Computed values

crystal & symmetry & theory & result \\
\hline
intermetallic SrCu5Al7 & Imm2 & r2SCAN meta-GGA & Im ε_inter at ħω = 3 eV 18; Im ε_inter at ħω = 5 eV 6.1 \\
Lu5Ge3C & P63/mcm & r2SCAN meta-GGA & Im ε_inter at ħω = 3 eV 12; Im ε_inter at ħω = 5 eV 7.9 \\
intermetallic Yb2Pd6In13 & C2/m & r2SCAN meta-GGA & Im ε_inter at ħω = 0.5 eV 101; Im ε_inter at ħω = 0.75 eV 61; Im ε_inter at ħω = 1 eV 50; Im ε_inter at ħω = 1.25 eV 40; Im ε_inter at ħω = 1.5 eV 33; Im ε_inter at ħω = 2 eV 23 \\
intermetallic Zr7Co2Pd2 & Imm2 & r2SCAN meta-GGA & Im ε_inter at ħω = 0.5 eV 95; Im ε_inter at ħω = 0.75 eV 56; Im ε_inter at ħω = 1 eV 38; Im ε_inter at ħω = 1.25 eV 35; Im ε_inter at ħω = 1.5 eV 31; Im ε_inter at ħω = 2 eV 22 \\
W5P4 (tungsten phosphide) & I4/m & r2SCAN meta-GGA & Im ε_inter at ħω = 0.5 eV 27; Im ε_inter at ħω = 0.75 eV 22; Im ε_inter at ħω = 1 eV 19; Im ε_inter at ħω = 1.25 eV 20; Im ε_inter at ħω = 1.5 eV 18; Im ε_inter at ħω = 2 eV 25 \\
V4AlSnC2 (vanadium aluminum tin carbide) & P-6m2 & r2SCAN meta-GGA & Im ε_inter at ħω = 3 eV 14; Im ε_inter at ħω = 5 eV 14 \\
Rh2ZnB (rhodium zinc boride) & R3m & r2SCAN meta-GGA & Im ε_inter at ħω = 3 eV 11; Im ε_inter at ħω = 5 eV 11 \\
Ti2NiB2 (titanium nickel boride) & Cmmm & r2SCAN meta-GGA & Im ε_inter at ħω = 0.5 eV 47; Im ε_inter at ħω = 0.75 eV 29; Im ε_inter at ħω = 1 eV 19; Im ε_inter at ħω = 1.25 eV 21; Im ε_inter at ħω = 1.5 eV 18; Im ε_inter at ħω = 2 eV 19 \\
intermetallic Sr2Zn12Al5 & R-3m & r2SCAN meta-GGA & Im ε_inter at ħω = 3 eV 15; Im ε_inter at ħω = 5 eV 3.3 \\
CaLaPd2Pt6B2 & P6/mmm & r2SCAN meta-GGA & Im ε_inter at ħω = 3 eV 13; Im ε_inter at ħω = 5 eV 6.3 \\
D019 Co3Ti & P63/mmc & r2SCAN meta-GGA & Im ε_inter at ħω = 0.5 eV 54; Im ε_inter at ħω = 0.75 eV 33; Im ε_inter at ħω = 1 eV 26; Im ε_inter at ħω = 1.25 eV 32; Im ε_inter at ħω = 1.5 eV 29; Im ε_inter at ħω = 2 eV 37 \\
La2Cu6P3 & P-62m & r2SCAN meta-GGA & Im ε_inter at ħω = 0.5 eV 48; Im ε_inter at ħω = 0.75 eV 17; Im ε_inter at ħω = 1 eV 13; Im ε_inter at ħω = 1.25 eV 16; Im ε_inter at ħω = 1.5 eV 16; Im ε_inter at ħω = 2 eV 14 \\